DFT results

Calculations on HfPbGe₂O₈ (Cmm2, no. 35) with DFT (PBEsol) yield a transverse acoustic velocity v_T in polycrystalline form of 3.402 km s⁻¹ and a θ_D from elastic constants of 504.0 K.
With PET-MAD-S 1.6 (machine-learned potential), we obtain for Ba₄AgAu₃Sb₄ (C2, no. 5) a transverse acoustic velocity v_T in polycrystalline form of 1.849 km s⁻¹ and a θ_D from elastic constants of 193.7 K.
With DFT (PBEsol), we obtain for Sc₂Co₅NiB₄ (Cmmm, no. 65) a transverse acoustic velocity v_T in polycrystalline form of 4.629 km s⁻¹ and a θ_D from elastic constants of 711.1 K.
With DFT (PBEsol), we obtain for CaVNiAs₂ (I4̄m2, no. 119) a transverse acoustic velocity v_T in polycrystalline form of 2.262 km s⁻¹ and a θ_D from elastic constants of 290.4 K.